Compound, Symmetry, Functional, Largest lasting moment of a d shell in the paramagnet [μB], Largest instantaneous moment of a d shell [μB]
NaLi2VS2Se2, Cmm2, PBEsol+DMFT, 0.066, 1.702